Simulation summary

DFT-r2SCAN run on MnPd4Ni4 (space group I4/mmm) finished: magnetic moment = 0.92 μB per atom
DFT-HSE06 run on Ra2ScSbO6 (space group Fm-3m, cubic) finished: theoretical widest gap near the Fermi level = 5.043 eV, theoretical gap between filled and empty levels = 5.043 eV
DFT-r2SCAN run on ordered InSe0.5S0.5 (110) (space group Pmn21, orthorhombic), film 7.6 angstroms in thickness (remark: doubtful: a label or description may not fit the structure that was computed) finished: surface energy = 0.40 J/m²
DFT-PBEsol run on InSiTe3, atomically thin sheet finished: electron affinity = 4.36 eV
DFT-PBEsol run on Ti2V2W3 (space group R-3m, rhombohedral) (remark: without LO-TO splitting) finished: highest zone-center phonon = 266 cm⁻¹
HISS run on Ca4AuAgN2 (space group Amm2, orthorhombic) (remark: doubtful: the gap is so narrow that the bands may be crossed or inverted) finished: theoretical smallest direct gap = 0.306 eV
r²SCAN+D3(BJ) run on Hf4SSeTe6 (space group Pm) finished: formation energy = -0.99 eV per atom
DFT-r2SCAN run on SrAu2Al2, (100) film, about 9 Å thick (on the ordered crystal's own axes), with In for the outermost Al finished: density of states within about 0.2 eV of the Fermi level = 0.547 states/eV per atom